Computed values

r²SCAN gives Sr2BaO3 (P-3m1) a √⟨u_c²⟩ of Ba at 298 K of 0.091 angstrom, a square root of the mean-square displacement (MSD) of Ba along an axis normal to c at 298 K of 0.087 angstrom, a √⟨u_c²⟩ of Sr at 298 K of 0.080 angstrom, a square root of the mean-square displacement (MSD) of Sr along an axis normal to c at 298 K of 0.082 angstrom, a √⟨u_c²⟩ of O at 298 K of 0.096 angstrom and a square root of the mean-square displacement (MSD) of O along an axis normal to c at 298 K of 0.096 angstrom.
r²SCAN predicts that Ag2CdSiS4 (I-42m) has a √⟨u_c²⟩ of S at 298 K of 0.123 angstrom and a square root of the mean-square displacement (MSD) of S along an axis normal to c at 298 K of 0.127 angstrom.
r²SCAN+rVV10 gives AlScBa2Te5 (Cmc2_1) a root-mean-square displacement of aluminum atoms along a at 298 K of 0.110 angstrom, an Al rms displacement from equilibrium along b, ⟨u_b²⟩^(1/2), at 298 K of 0.120 angstrom, a √⟨u_c²⟩ of Al at 298 K of 0.127 angstrom, a root-mean-square displacement of tellurium atoms along a at 298 K of 0.107 angstrom, a Te rms displacement from equilibrium along b, ⟨u_b²⟩^(1/2), at 298 K of 0.118 angstrom and a √⟨u_c²⟩ of Te at 298 K of 0.120 angstrom.
r²SCAN+U predicts that MoWSr2O6 (P2_1/c) has a root-mean-square displacement of molybdenum atoms along a at 298 K of 0.053 angstrom, a Mo rms displacement from equilibrium along b, ⟨u_b²⟩^(1/2), at 298 K of 0.053 angstrom, a √⟨u_c²⟩ of Mo at 298 K of 0.052 angstrom, a root-mean-square displacement of oxygen atoms along a at 298 K of 0.085 angstrom, an O rms displacement from equilibrium along b, ⟨u_b²⟩^(1/2), at 298 K of 0.090 angstrom and a √⟨u_c²⟩ of O at 298 K of 0.086 angstrom.
r²SCAN predicts that C11b PdTi2 has a √⟨u_c²⟩ of Ti at 298 K of 0.072 angstrom, a square root of the mean-square displacement (MSD) of Ti along an axis normal to c at 298 K of 0.068 angstrom, a √⟨u_c²⟩ of Pd at 298 K of 0.085 angstrom and a square root of the mean-square displacement (MSD) of Pd along an axis normal to c at 298 K of 0.088 angstrom.
r²SCAN gives Ta2La2BaN6 (I4/mmm) a √⟨u_c²⟩ of Ba at 298 K of 0.078 angstrom, a square root of the mean-square displacement (MSD) of Ba along an axis normal to c at 298 K of 0.074 angstrom, a √⟨u_c²⟩ of La at 298 K of 0.070 angstrom, a square root of the mean-square displacement (MSD) of La along an axis normal to c at 298 K of 0.071 angstrom, a √⟨u_c²⟩ of Ta at 298 K of 0.060 angstrom and a square root of the mean-square displacement (MSD) of Ta along an axis normal to c at 298 K of 0.058 angstrom.
r²SCAN+rVV10 predicts that SnGeO3 (R-3) has a √⟨u_c²⟩ of Sn at 298 K of 0.090 angstrom, a square root of the mean-square displacement (MSD) of Sn along an axis normal to c at 298 K of 0.085 angstrom, a √⟨u_c²⟩ of Ge at 298 K of 0.102 angstrom, a square root of the mean-square displacement (MSD) of Ge along an axis normal to c at 298 K of 0.060 angstrom, a √⟨u_c²⟩ of O at 298 K of 0.109 angstrom and a square root of the mean-square displacement (MSD) of O along an axis normal to c at 298 K of 0.076 angstrom.
r²SCAN+U predicts that MoSc3O6 (R-3) has a √⟨u_c²⟩ of Sc at 298 K of 0.064 angstrom, a square root of the mean-square displacement (MSD) of Sc along an axis normal to c at 298 K of 0.062 angstrom, a √⟨u_c²⟩ of Mo at 298 K of 0.059 angstrom, a square root of the mean-square displacement (MSD) of Mo along an axis normal to c at 298 K of 0.056 angstrom, a √⟨u_c²⟩ of O at 298 K of 0.076 angstrom and a square root of the mean-square displacement (MSD) of O along an axis normal to c at 298 K of 0.072 angstrom.
r²SCAN predicts that LaSi3N5 (P2_12_12_1) has a root-mean-square displacement of nitrogen atoms along a at 298 K of 0.068 angstrom, a N rms displacement from equilibrium along b, ⟨u_b²⟩^(1/2), at 298 K of 0.070 angstrom and a √⟨u_c²⟩ of N at 298 K of 0.073 angstrom.
r²SCAN+U gives NiNaAsO4 (R-3) a √⟨u_c²⟩ of O at 298 K of 0.119 angstrom and a square root of the mean-square displacement (MSD) of O along an axis normal to c at 298 K of 0.145 angstrom.
r²SCAN+U predicts that FeTi4P6O24 (P-1) has a root-mean-square displacement of phosphorus atoms along a at 298 K of 0.071 angstrom, a P rms displacement from equilibrium along b, ⟨u_b²⟩^(1/2), at 298 K of 0.071 angstrom, a √⟨u_c²⟩ of P at 298 K of 0.071 angstrom, a root-mean-square displacement of oxygen atoms along a at 298 K of 0.100 angstrom, an O rms displacement from equilibrium along b, ⟨u_b²⟩^(1/2), at 298 K of 0.100 angstrom and a √⟨u_c²⟩ of O at 298 K of 0.100 angstrom.
r²SCAN gives barium pyroborate (P2_1/c) a root-mean-square displacement of barium atoms along a at 298 K of 0.094 angstrom, a Ba rms displacement from equilibrium along b, ⟨u_b²⟩^(1/2), at 298 K of 0.100 angstrom, a √⟨u_c²⟩ of Ba at 298 K of 0.106 angstrom, a root-mean-square displacement of boron atoms along a at 298 K of 0.101 angstrom, a B rms displacement from equilibrium along b, ⟨u_b²⟩^(1/2), at 298 K of 0.091 angstrom and a √⟨u_c²⟩ of B at 298 K of 0.101 angstrom.
r²SCAN predicts that YSbF8 (P2_1/m) has a root-mean-square displacement of yttrium atoms along a at 298 K of 0.094 angstrom, an Y rms displacement from equilibrium along b, ⟨u_b²⟩^(1/2), at 298 K of 0.080 angstrom, a √⟨u_c²⟩ of Y at 298 K of 0.090 angstrom, a root-mean-square displacement of antimony atoms along a at 298 K of 0.091 angstrom, a Sb rms displacement from equilibrium along b, ⟨u_b²⟩^(1/2), at 298 K of 0.089 angstrom and a √⟨u_c²⟩ of Sb at 298 K of 0.086 angstrom.
r²SCAN predicts that SrYCuSe2S (Cmcm) has a root-mean-square displacement of sulfur atoms along a at 298 K of 0.086 angstrom, a S rms displacement from equilibrium along b, ⟨u_b²⟩^(1/2), at 298 K of 0.093 angstrom and a √⟨u_c²⟩ of S at 298 K of 0.082 angstrom.
r²SCAN gives AlTaO4 (C2/m) a root-mean-square displacement of aluminum atoms along a at 298 K of 0.059 angstrom, an Al rms displacement from equilibrium along b, ⟨u_b²⟩^(1/2), at 298 K of 0.065 angstrom, a √⟨u_c²⟩ of Al at 298 K of 0.056 angstrom, a root-mean-square displacement of tantalum atoms along a at 298 K of 0.051 angstrom, a Ta rms displacement from equilibrium along b, ⟨u_b²⟩^(1/2), at 298 K of 0.051 angstrom and a √⟨u_c²⟩ of Ta at 298 K of 0.049 angstrom.
r²SCAN gives CoZnSr2O2Se2 (P3m1) a √⟨u_c²⟩ of Sr at 298 K of 0.112 angstrom, a square root of the mean-square displacement (MSD) of Sr along an axis normal to c at 298 K of 0.091 angstrom, a √⟨u_c²⟩ of Zn at 298 K of 0.096 angstrom, a square root of the mean-square displacement (MSD) of Zn along an axis normal to c at 298 K of 0.113 angstrom, a √⟨u_c²⟩ of Co at 298 K of 0.096 angstrom and a square root of the mean-square displacement (MSD) of Co along an axis normal to c at 298 K of 0.098 angstrom.
r²SCAN+rVV10 predicts that CaSr2Te3 (Immm) has a root-mean-square displacement of tellurium atoms along a at 298 K of 0.104 angstrom, a Te rms displacement from equilibrium along b, ⟨u_b²⟩^(1/2), at 298 K of 0.104 angstrom and a √⟨u_c²⟩ of Te at 298 K of 0.103 angstrom.
r²SCAN+rVV10 gives FeBa2S3 (Pnma) a root-mean-square displacement of sulfur atoms along a at 298 K of 0.096 angstrom, a S rms displacement from equilibrium along b, ⟨u_b²⟩^(1/2), at 298 K of 0.100 angstrom and a √⟨u_c²⟩ of S at 298 K of 0.100 angstrom.
r²SCAN predicts that BaSrC2O6 (C2/c) has a root-mean-square displacement of carbon atoms along a at 298 K of 0.097 angstrom, a C rms displacement from equilibrium along b, ⟨u_b²⟩^(1/2), at 298 K of 0.098 angstrom, a √⟨u_c²⟩ of C at 298 K of 0.100 angstrom, a root-mean-square displacement of oxygen atoms along a at 298 K of 0.134 angstrom, an O rms displacement from equilibrium along b, ⟨u_b²⟩^(1/2), at 298 K of 0.116 angstrom and a √⟨u_c²⟩ of O at 298 K of 0.134 angstrom.
r²SCAN gives CaFe2O4-type Ho2BaO4 a root-mean-square displacement of oxygen atoms along a at 298 K of 0.082 angstrom, an O rms displacement from equilibrium along b, ⟨u_b²⟩^(1/2), at 298 K of 0.074 angstrom and a √⟨u_c²⟩ of O at 298 K of 0.082 angstrom.
r²SCAN gives Cu6TiMoSe8 (P-42m) a √⟨u_c²⟩ of Cu at 298 K of 0.118 angstrom, a square root of the mean-square displacement (MSD) of Cu along an axis normal to c at 298 K of 0.118 angstrom, a √⟨u_c²⟩ of Ti at 298 K of 0.085 angstrom, a square root of the mean-square displacement (MSD) of Ti along an axis normal to c at 298 K of 0.087 angstrom, a √⟨u_c²⟩ of Mo at 298 K of 0.082 angstrom and a square root of the mean-square displacement (MSD) of Mo along an axis normal to c at 298 K of 0.082 angstrom.
r²SCAN+rVV10 gives LaCaAsTe (R3m) a √⟨u_c²⟩ of Te at 298 K of 0.091 angstrom and a square root of the mean-square displacement (MSD) of Te along an axis normal to c at 298 K of 0.095 angstrom.
r²SCAN+rVV10 gives TlCs5Cl6 (C2/m) a root-mean-square displacement of chlorine atoms along a at 298 K of 0.206 angstrom, a Cl rms displacement from equilibrium along b, ⟨u_b²⟩^(1/2), at 298 K of 0.205 angstrom and a √⟨u_c²⟩ of Cl at 298 K of 0.208 angstrom.
r²SCAN predicts that potassium dithioferrate (C2/c) has a root-mean-square displacement of potassium atoms along a at 298 K of 0.177 angstrom, a K rms displacement from equilibrium along b, ⟨u_b²⟩^(1/2), at 298 K of 0.169 angstrom, a √⟨u_c²⟩ of K at 298 K of 0.175 angstrom, a root-mean-square displacement of iron atoms along a at 298 K of 0.124 angstrom, a Fe rms displacement from equilibrium along b, ⟨u_b²⟩^(1/2), at 298 K of 0.133 angstrom and a √⟨u_c²⟩ of Fe at 298 K of 0.099 angstrom.